{"formula": "Zr4IrGa", "sg": "I422", "xc": "r²SCAN", "mean Bader effective charge Q_B of Zr [e]": 0.89, "mean Bader effective charge Q_B of Ir [e]": -2.25, "mean Bader effective charge Q_B of Ga [e]": -1.30}
{"formula": "double perovskite Ca2FeWO6", "sg": "P2_1/c", "xc": "r2SCAN+U", "average volume per atom [Å³ per atom]": 11.8}
{"formula": "Rb2Pd2US4", "sg": "C2/m", "xc": "HSE", "theoretical band-gap energy [eV]": 0.08}
{"formula": "BaCuCrS3", "sg": "P2_1/m", "xc": "r²SCAN", "Weiss constant θ [K]": 178}
{"formula": "beta-Pt2Si", "xc": "r²SCAN", "density of electronic states at ε_F [per eV per atom]": 0.18}
{"formula": "CrVW2O8", "sg": "Cmmm", "xc": "r2SCAN+U", "mass per unit volume [g/cc]": 7.67}
{"formula": "Zr3TaRu4", "sg": "Pmmm", "xc": "r²SCAN", "EFG V_zz (Ta) [×10²¹ V/m²]": 3.50, "EFG asymmetry (Ta)": 0.82, "magnitude of the Ta quadrupole coupling constant [MHz]": 268, "highest-frequency Ta NQR line [MHz]": 53.3}
{"formula": "YZn4Ga2", "sg": "Cmmm", "xc": "r²SCAN", "elastic stiffness constant C11 [GPa]": 147, "elastic stiffness constant C12 [GPa]": 61.0, "elastic stiffness constant C13 [GPa]": 51.9, "elastic stiffness constant C22 [GPa]": 136, "elastic stiffness constant C23 [GPa]": 61.0, "elastic stiffness constant C33 [GPa]": 144}
{"formula": "Rb2NaAl6F21", "sg": "C2", "xc": "r2SCAN shifted to the HSE06 gap", "long-wavelength refractive index": 1.36, "electronic part of the relative permittivity (ε_el)": 1.85, "589 nm refractive index": 1.36, "long-wavelength birefringence": 0.004, "birefringence at 589 nm": 0.004, "Abbe number V_d": 140}
{"formula": "Ti2Mn12P7", "sg": "P-6", "xc": "r²SCAN", "elastic stiffness constant C11 [GPa]": 234, "elastic stiffness constant C12 [GPa]": 53.1, "elastic stiffness constant C13 [GPa]": 81.4, "elastic stiffness constant C33 [GPa]": 201, "elastic stiffness constant C44 [GPa]": 105}
{"formula": "LaNiAsN", "sg": "P4/nmm", "xc": "r²SCAN", "volume-normalized absorption cross section of a small nanosphere in water (400–700 nm) [μm²/μm³]": 11, "volume-normalized absorption cross section of a small nanosphere in water (700–1350 nm) [μm²/μm³]": 11}
{"formula": "Ca6Au3Zn", "sg": "P21/m", "xc": "r²SCAN", "Au 5d PDOS per atom integrated over occupied states": 9.9, "mean energy of the filled gold 5d states measured from the Fermi level [eV]": -4.87, "Zn 3d PDOS per atom integrated over occupied states": 10, "mean energy of the filled zinc 3d states measured from the Fermi level [eV]": -7.37}
{"formula": "Sc4Cu2AuAl", "sg": "R-3m", "xc": "r²SCAN", "perceptual lightness L*": 73, "redness (a*)": 1, "CIELAB b*": 3, "C* value in CIELAB color space": 3}
{"formula": "Ba2SrPd2", "sg": "P4/mbm", "xc": "r²SCAN", "mean Bader effective charge Q_B of Ba [e]": 1.05, "mean Bader effective charge Q_B of Sr [e]": 0.77, "mean Bader effective charge Q_B of Pd [e]": -1.43}
{"formula": "Sr2ZnSi3", "sg": "Fmmm", "xc": "r²SCAN", "Sr 4d projected DOS at the Fermi level (states/eV per Sr atom)": 0.67, "Zn 3d projected DOS at the Fermi level (states/eV per Zn atom)": 0.012, "Si 3p projected DOS at the Fermi level (states/eV per Si atom)": 0.21}
{"formula": "CrIr8", "sg": "I4/mmm", "xc": "r²SCAN", "interband ε_2 at 3 eV": 22, "interband ε_2 at 5 eV": 7.3}